DFT results

When rutile HfO₂ is calculated with GW (G0W0 from PBE), the computed minimum direct energy gap is 5.819 eV. Experiment gives HfO2 (phase not stated) a smallest direct gap of 5.9 eV.
We ran r2SCAN+D3(BJ) on ordered In₀.₅Ga₀.₅Te [No. 156] and found that its cell volume per atom is 33.0 Å^3/atom.
When MgGaAlO₄ [No. 160] (at 9 GPa) is calculated with WC, the computed energy gap is 3.26 eV.
We ran HSE06@PBE on AlYO₃ [No. 155] and found that its computed minimum direct energy gap is 6.022 eV.